SnRuY2 (space group P4/mmm) by r²SCAN → Y 4d PDOS per atom integrated over occupied states 2.0, DOS-weighted average of E − EF over occupied Y 4d states -2.03 eV, Ru 4d PDOS per atom integrated over occupied states 7.5, DOS-weighted average of E − EF over occupied Ru 4d states -1.78 eV, Sn 5s PDOS per atom integrated over occupied states 1.4, DOS-weighted average of E − EF over occupied Sn 5s states -7.37 eV